Simulation summary

wurtzite AlN [P6₃mc], substitutional Mn on the Al site, neutral defect with 4 unpaired electrons / HSE06 / distance from Mn to N (the nearest N): 1.91 Å / stretching force constant between Mn and N (the nearest N): 9.5 eV/Å² / distance from Mn to N (the 2nd to 4th nearest N): 1.98 Å / stretching force constant between Mn and N (the 2nd to 4th nearest N): 6.1 eV/Å²